compound & space group & method & result \\
\hline
Bi₂V₃S₆ & P6₃/mcm & DFT-r2SCAN & electrons per atom (filled shells, Bi 6s) 1.9; band centre from the Fermi level (filled shells, Bi 6s) -10.94 eV; electrons per atom (filled shells, Bi 6p) 2.7; band centre from the Fermi level (filled shells, Bi 6p) -2.97 eV; electrons per atom (filled shells, V 3d) 3.9; band centre from the Fermi level (filled shells, V 3d) -2.48 eV \\
Sr₂Ir₃AgGe₄ & P-4m2 & DFT-r2SCAN & states at Fermi level with spin-orbit coupling 0.59 per eV per atom \\
K₃ErCl₆ & P2₁/c & r²SCAN+rVV10 & elastic constant (C11) 37.5 GPa; elastic constant (C12) 16.1 GPa; elastic constant (C13) 12.7 GPa; elastic constant (C22) 32.4 GPa; elastic constant (C23) 14.1 GPa; elastic constant (C33) 28.2 GPa \\
Nb₃CrB₇ & Cmcm & DFT-r2SCAN & site moments (Cr) 1.08 μB \\
MgRuPtSn & Pmmm & DFT-r2SCAN & elastic constant (C11) 205 GPa; elastic constant (C12) 151 GPa; elastic constant (C13) 132 GPa; elastic constant (C22) 283 GPa; elastic constant (C23) 94.2 GPa; elastic constant (C33) 259 GPa \\
CrV₆Sb₃O₂₄ & R3 & r²SCAN+U & electron mass (in the ab plane) 1.7 m_e; electron mass (along c) 5.4 m_e \\
C₆H₈N₂O & P2₁/c & r²SCAN+rVV10 & electrons per atom (filled shells, N 2p) 3.9; band centre from the valence band top (filled shells, N 2p) -4.47 eV \\
NiGeSbO₆ & P-31c & r²SCAN+U shifted to the HSE06 gap & refractive index at long wavelengths 3.17; electronic permittivity 10.0; birefringence at long wavelengths 2.172; birefringence at 589 nm 1.331; onset of direct absorption at 1 per μm 1.02 eV; calculated onset above band gap 0.06 eV \\
ZrMn₄B₂ & Cmmm & DFT-r2SCAN & states at the Fermi level 0.39 per eV per atom \\
RbTlB2Br8 & R-3 & r²SCAN+rVV10 & distance to the next valence band 0.00 eV \\
BaNi3FeO8 & C2/m & r²SCAN+U & volume 13.9 Å³ per atom \\
CuGeAsSe & R3m & DFT-r2SCAN & elastic constant (C11) 111 GPa; elastic constant (C12) 55.0 GPa; elastic constant (C13) 40.3 GPa; elastic constant (C33) 142 GPa; elastic constant (C44) 31.8 GPa; elastic constant (C14) -8.2 GPa \\
Sr6SbAs2P & P21/c & r²SCAN+rVV10 & calculated least direct gap with spin-orbit coupling 1.22 eV \\
Hf₂CoAl₈ & P4/mmm & DFT-r2SCAN & plasma frequency 4.46 eV; rms Fermi velocity 6.20 ×10⁵ m/s; resistivity times mean free path 17.0 ×10⁻¹⁶ Ω m²; lowest plasma frequency 2.25 eV; highest plasma frequency 5.23 eV; resistivity times mean free path along best axis 12.7 ×10⁻¹⁶ Ω m² \\
C₁₄H₈N₂O₈ & P-1 & DFT-HSE06 & calculated least direct gap 3.57 eV; calculated band gap with spin-orbit coupling 3.53 eV \\
VFeRuIr & Pmmm & DFT-r2SCAN & mean Bader basin volume (V) 8.9 Å³; mean Bader basin volume (Fe) 10.2 Å³; mean Bader basin volume (Ru) 15.6 Å³; mean Bader basin volume (Ir) 18.1 Å³ \\
MgNi2WO6 & R3 & r²SCAN+U & electrons per atom (filled shells, Ni 3d) 8.2; band centre from the valence band top (filled shells, Ni 3d) -2.60 eV; electrons per atom (filled shells, W 5d) 2.9; band centre from the valence band top (filled shells, W 5d) -5.04 eV; electrons per atom (filled shells, O 2p) 5.1; band centre from the valence band top (filled shells, O 2p) -3.13 eV \\
ScMg₃Ag₂ & Pmc2₁ & DFT-r2SCAN & electrons per atom (filled shells, Sc 3d) 2.0; band centre from the Fermi level (filled shells, Sc 3d) -1.33 eV; electrons per atom (filled shells, Ag 4d) 9.8; band centre from the Fermi level (filled shells, Ag 4d) -5.39 eV \\
Sc₃RhAu₂ & P4/mmm & DFT-r2SCAN & width of hyperbolic range 0.00 eV; mean interband ε2 from 800 to 2500 nm 23 \\
WRu₅ & P-62m & DFT-r2SCAN & shear modulus 197 GPa; Young's modulus 494 GPa; Poisson ratio 0.25; density 13.7 g/cm³; hydrostatic bulk modulus 336 GPa; universal anisotropy index 0.04 \\
MgRh₃In₃ & R-3m & DFT-r2SCAN & reflectance (450 nm) 50 %; reflectance (550 nm) 60 %; reflectance (633 nm) 62 %; reflectance (650 nm) 63 % \\
BaV8O21 & P-1 & r²SCAN+SOC & valence spin splitting 0.00 meV; valence spin splitting coefficient α 0.00 eV Å; conduction spin splitting 0.00 meV; conduction spin splitting coefficient α 0.00 eV Å \\
Y₂Ag₅ & Ibam & DFT-r2SCAN & mean Bader basin volume (Y) 16.7 Å³; mean Bader basin volume (Ag) 22.9 Å³ \\
Co2Pd6Cu & P-6m2 & DFT-r2SCAN & colour CIELAB (L*) 84; colour CIELAB (a*) 0.00; colour CIELAB (b*) 2; colour CIELAB (C*) 2 \\
BaCdSbI & R-3m & r²SCAN+rVV10 & electrons per atom (filled shells, Sb 5p) 4.7; band centre from the valence band top (filled shells, Sb 5p) -1.76 eV; electrons per atom (filled shells, I 5p) 5.7; band centre from the valence band top (filled shells, I 5p) -2.56 eV \\
Ag₃TeS₄ & Pmn2₁ & DFT-HSE06 & calculated band gap 0.00 eV \\
AcCrO₄F & C2/m & r²SCAN shifted to the HSE06 gap & onset of direct absorption at 1 per μm 4.26 eV; calculated onset above band gap 0.18 eV; onset of direct absorption at 10 per μm 4.39 eV; direct absorption at 589 nm 0.00 per μm; efficiency of an ideal solar cell 0.5 μm thick by direct absorption 0.0 % \\
Bi2Nb3S6 & P63/mcm & DFT-r2SCAN & field gradient Vzz (Bi) 80.7 ×10²¹ V/m²; field gradient's asymmetry (Bi) 0.00; quadrupole coupling size (Bi) 823 MHz; highest NQR line (Bi) 137 MHz; field gradient Vzz (Nb) -5.20 ×10²¹ V/m²; field gradient's asymmetry (Nb) 0.26 \\
CaLa12Co6 & Im-3 & DFT-r2SCAN & magnetisation 0.012 T; spin polarisation at Fermi level -1 % \\
Cs₈Ga₁₁Cl & R-3c & DFT-r2SCAN & shear modulus 9.0 GPa; Young's modulus 22.2 GPa; Poisson ratio 0.23; density 4.21 g/cm³; hydrostatic bulk modulus 13.7 GPa; universal anisotropy index 0.13 \\
Mg₂ZnSnF₈ & Cmmm & DFT-r2SCAN & bulk modulus 92 GPa \\
Ba₅Sb₃O & I4/mcm & DFT-HSE06 & sizes of the largest moments within atomic spheres (Sb) 0.22 μB \\